DFT results

We ran r2SCAN meta-GGA on Cu2CdGeTe4 [I-42m] and found that its density is 5.955 g/cm³, its mean distance to the nearest neighbour is 2.614 Å, its lattice constant a is 6.182 Å, its lattice constant c is 12.00 Å and its mean distance from the Ge site to its 4 nearest neighbours is 2.640 Å. In experiments on it, the density is 6.05 g/cm³ (tetragonal) and a = 6.127 Å (tetragonal, X-ray diffraction).
We ran r2SCAN meta-GGA on SrAlSi [No. 187] and found that its resistivity at 300 K is 55 μΩ cm.